Simulation summary

Crystal & Symmetry & Case & Theory & Calculated band-gap energy [eV] \\
\hline
PbBaZr2O6 & P4/mmm & uniaxially strained by +1% along [100] & r2SCAN meta-GGA & 3.76 \\
lithium nitride hydride & I41/a & - & DFT (PBEsol) & 1.93 \\